Computed values

At the r²SCAN level, CdZnGe2O6 [R-3] shows a net magnetic moment of 0.0 μB per atom.
At the r²SCAN level, Zn10Sn3O13 [P-3m1] shows a bulk modulus of 63 GPa.
According to r2SCAN+rVV10, NiPdP4 [P2/c] has a volume of 16 Å³ per atom.
According to r²SCAN, the (311) surface of BaAcCu4 [C2/m] has a work function of 2.8 eV.